crystal  system  theory  remark  result
Cr(110) on LaAlO3(10−14) (rhombohedral perovskite structure)  -  r2SCAN+rVV10  -  interfacial distance 1.48 Å
Ni$_3$Sn$_4$(001)/Gd$_3$BiO$_3$(100) junction  -  r2SCAN+rVV10  -  minimum distance across the interface d$_{min}$ 1.99 Å; interfacial dipole shift 1.58 eV
Ag(001)/zinc blende-type SiC(110) stack  -  r2SCAN+rVV10  -  interfacial distance 2.07 Å
V$_2$AlC(0001) on top of RuSb$_2$(010)  -  r2SCAN+rVV10 with HSE06 band edges  this method failed a lab check: a barrier's change between two metals on one substrate  φ$_{Bn}$ -0.13 eV; φ$_{Bp}$ 0.65 eV
Al(001)/Si(001) interface with P on the Si site  at a coverage of 1.69 × 10¹⁴ atoms cm⁻²  HSE06 hybrid DFT  the contact is strongly strained; the reference site may not be converged; a lone dopant may differ; an idealized interface; the same calculation in r2SCAN failed its lab check  segregation energy relative to bulk silicon -1.57 eV
P-6m2 NbN(10-10) on P4mm PbTiO3(100)  -  r2SCAN+rVV10 with HSE06 band edges  this method failed a lab check: a barrier's change between two metals on one substrate  φ$_{Bn}$ 0.39 eV; φ$_{Bp}$ 2.46 eV
BaNiF$_6$(11$\bar{2}$0)/ZrCl$_2$(0001) heterostructure  -  r2SCAN+rVV10 with HSE06 band edges  -  hole barrier from BaNiF$_6$ into ZrCl$_2$ -3.48 eV; electron barrier from ZrCl$_2$ into BaNiF$_6$ -0.87 eV
Ra(110)/GaP(110) junction  -  r2SCAN+rVV10  this method failed a lab check: work of separation  work of interfacial separation 1.26 J/m^2